{"formula": "amorphous InGaZnO₄ cooled from the melt at 270 K/ps", "case": "O atom (neighbours Zn at 1.89 Å (which has 4 O), Zn at 1.95 Å (5 O), In at 2.02 Å (5 O); 3.09 Å from the defect) at an O vacancy (charge +2; the missing O was bonded to 1 In, 1 Ga and 2 Zn; nearest metals In at 2.4 Å, Zn at 2.4 Å, Ga at 2.6 Å, Zn at 3.0 Å and Zn at 3.2 Å), convolved with a 1 eV broadening function, energies calibrated on the observed peak of ZnO", "xc": "LAK with a full core hole on r2SCAN geometries", "remark": "such values missed their lab check; a learned potential made the glass", "X-ray absorption onset E_onset at the O K edge (0.25 Mb criterion) [eV]": 530.89, "intensity-weighted mean energy of the O K-edge absorption (528–548 eV) [eV]": 538.37, "E_peak (O K-edge XAS, peak 1 of 3) [eV]": 533.6, "energy of the 2nd of 3 peaks in the O K-edge XANES [eV]": 536.5, "O K-edge photoabsorption peak location (no. 3 of 3) [eV]": 541.5}